MoF(ads) on F-precovered Mo(321) with an F areal density of 5.4 × 10^14 cm⁻², 1.11 nm² cell by rev-vdW-DF2 (remark: the layer rearranges into a higher form than its reference, and a lower one may exist) -> shortest Mo-Mo bond length at the adsorbate/surface interface 2.50 angstrom, internal Mo-F bond length of the adsorbate 1.88 angstrom